Simulation summary

Cd$_2$HgS$_2$Se (Imm2); mBJ; mean electron effective mass 0.18 electron masses